Calculations on platinum dialuminide (PtAl2) (Fm-3m) (CaF2-type, under pure shear stress on (110) along [1-10]) with DFT (r2SCAN) (remark: past the first instability in r2SCAN) yield a lowest phonon frequency on a small supercell's q-grid at shear strain γ = 14% (zone-center acoustic modes omitted, negative for an unstable mode) of 1.10 THz, a lowest phonon frequency on a small supercell's q-grid at shear strain γ = 17.5% (zone-center acoustic modes omitted, negative for an unstable mode) of -0.61 THz, a lowest phonon frequency on a small supercell's q-grid at shear strain γ = 28% (zone-center acoustic modes omitted, negative for an unstable mode) of -2.02 THz and a lowest phonon frequency on a small supercell's q-grid at shear strain γ = 42% (zone-center acoustic modes omitted, negative for an unstable mode) of -3.31 THz.

Calculations on ruthenium monosilicide (RuSi) (Pm-3m) (compressive loading in the [111] direction, uniaxial stress state) with DFT (r2SCAN) yield a minimum phonon frequency over q-points commensurate with a small supercell at a compressive strain of 8% (excluding acoustic modes at Γ, imaginary given as negative) of 3.68 THz and a minimum phonon frequency over q-points commensurate with a small supercell at a compressive strain of 10% (excluding acoustic modes at Γ, imaginary given as negative) of 2.76 THz.